DFT results

PBEsol ΔSCF on r2SCAN+rVV10 geometries run on hydroxylated monoclinic HfO2(-111), with 2.3 terminal OH and 2.3 bridging OH per nm², Cl atom (bonded to W) of intact adsorbed WCl6, coverage 0.76 per nm² (remark: its lab check passed, but had no case like this; at best metastable, as a reacted form is lower; a bond of the surface opens; less sure, as electrons probably drifted into a level that the hole pulls down) finished: Cl 2p3/2 binding energy (referenced to the vacuum level of the adsorbate-free surface, calibrated to one measured line) = 203.65 eV